B-site Y in cubic BN was studied in HSE06, where its distance from the Y atom to its nearest neighbour, N (charge +1) equals 1.93 Å, its displacement of the Y atom from the lattice site (charge +1) equals 0.25 Å, its distance from the Y atom to its nearest neighbour, N (charge 0) equals 1.94 Å and its displacement of the Y atom from the lattice site (charge 0) equals 0.04 Å.

In-site Y in InN was studied in HSE06, where its distance from the Y atom to its nearest neighbour, N (charge 0) equals 2.22 Å and its displacement of the Y atom from the lattice site (charge 0) equals 0.03 Å.